r2SCAN+rVV10 predicts that GeSe$_2$ (germanium diselenide) [P6$_3$mc, #186] (under biaxial strain of -4.5% in the (0001) plane) has a lattice parameter along the a axis of 3.435 Å, a lattice parameter c of 12.63 Å, a density of 5.929 g/cm^3, a mean nearest-neighbor separation of 2.505 Å, a minimum distance from Se to its nearest neighbors of 2.505 Å and a maximum distance from Se to its first-shell neighbors of 2.506 Å. Experiment gives unstrained GeSe2 (amorphous) a density of 4.16 g/cm³ (293 K).
LDA predicts that Be$_4$Zn$_4$S$_5$Se$_3$ [P3m1, #156] has a calculated minimum direct band gap of 1.925 eV.